Simulation summary

* Pt$_{2}$CuAl [#139], Ga$_{Al}$ defect, 1 in 8: DFT-PBEsol electronic density of states near the Fermi level (within about 0.4 eV) 0.257 states/eV per atom
* Zr$_{2}$TiAu(110) [#123], 6.6 Å film: DFT-r2SCAN electronic density of states near the Fermi level (within about 0.2 eV) 1.181 states/eV per atom
* Ti$_{2}$Au$_{2}$AlGa$_{3}$ [#69]: MS0 (remark: doubtful: it includes the strain energy of another functional's geometry) mixing enthalpy with respect to P4/mmm TiAuAl$_{2}$ and P4/mmm TiAuGa$_{2}$ -1.920 meV atom⁻¹
* BaH$_{5}$O$_{3}$Br [#129], Te$_{Br}$ defect, 1 in 4: r2SCAN+D3(BJ) unit-cell edge length a 4.594 Å, c lattice constant 11.76 Å, mean distance between the dopant and its 18 nearest neighbours 3.695 Å, volume change per atom 2.475 %
* Mg$_{2}$Cd$_{2}$ZnS$_{5}$ [#8]: DFT-HSE06 theoretical widest band gap in the vicinity of the Fermi level 3.062 eV, theoretical HOMO-LUMO gap 3.062 eV
* K$_{2}$AuCoO$_{4}$(010) [#38], 6.6 Å film: HISS net spin moment 0.25 Bohr magnetons per atom
* MgCdZn$_{4}$Te$_{6}$ [#1], V$_{Zn}^{0}$ defect (site 4 of 4), 36-atom cell, from the pure elements: SevenNet-l3i5+D3(BJ) (machine-learned potential) ΔE$_{f}$ 1.43 eV
* Li$_{3}$Tl [#225], O$_{i}^{0}$ defect, 32-atom cell: DFT-r2SCAN electronic density of states near the Fermi level (within about 0.4 eV) 0.338 states/eV per atom
* PbSn$_{2}$Te$_{3}$(010) [#71], 12.7 Å film: HISS+SOC electron affinity (EA) 3.85 eV
* U$_{3}$Si [#140], Ge$_{Si}$ defect, 25% Ge: DFT (LDA) electronic density of states near the Fermi level (within about 0.4 eV) 2.339 states/eV per atom
* Cd4Se3Te [P3m1], neutral Cd interstitial, 48-atom cell: DFT-HSE06 theoretical widest band gap in the vicinity of the Fermi level 0.596 eV, theoretical HOMO-LUMO gap 0.252 eV
* Mg$_{2}$Ni$_{3}$As [#194], In$_{Mg}$ defect, 1 in 12: rev-vdW-DF2 electronic density of states near the Fermi level (within about 0.4 eV) 0.523 states/eV per atom